1. orthorhombic UCo2B (Cmcm, no. 63): r²SCAN average volume per atom 12.2 Å^3/atom
2. triclinic BeSnBi2 (P-1, no. 2): r2SCAN+rVV10 average volume per atom 28.3 Å^3/atom
3. triclinic HgThMoSe6 (P1, no. 1): r2SCAN+rVV10 average volume per atom 27.0 Å^3/atom
4. monoclinic W3SiN5 (C2/m, no. 12): r²SCAN average volume per atom 10.6 Å^3/atom